Computed values

crystal; symmetry; observed; theory; remark; result
CsCeTeCl2; Cmcm; -; HSE06; -; calculated least direct gap 1.90 eV
Pd3 Sr1 Zn9; C2/m; -; r²SCAN; -; formation energy -0.36 eV/atom
Cu1 Ho1 Sb2; P4/nmm; -; r²SCAN; -; states at Fermi level with spin-orbit coupling 0.31 per eV per atom
Cu1 Ni1 O6 Pt2; Cmmm; -; r²SCAN+U; elastically unstable; "elastic constant (C11) 353 GPa; elastic constant (C12) 155 GPa; elastic constant (C13) 122 GPa; elastic constant (C22) 414 GPa; elastic constant (C23) 179 GPa; elastic constant (C33) 386 GPa"
Cs2KHfOF5; I4mm; -; r²SCAN shifted to the HSE06 gap; -; "refractive index at 589 nm (across c) 1.55; refractive index at 589 nm (along c) 1.61"
As4 Ca3; Fdd2; -; r²SCAN+rVV10 shifted to the HSE06 gap; -; "refractive index at 589 nm (along a) 4.73; refractive index at 589 nm (along b) 3.40; refractive index at 589 nm (along c) 3.41"
Ac1 Ce2 Np1 O8; Pmmm; -; r²SCAN; -; sizes of spin moments (with spin-orbit coupling, Np) 1.67 μB
PdPtF6; P21/c; PdPtF6 (LiSbF6 type, R-3): saturation moment per atom 0.212 μB (4.2 K, magnetization vs 1/H); r²SCAN; -; magnetisation 0.22 T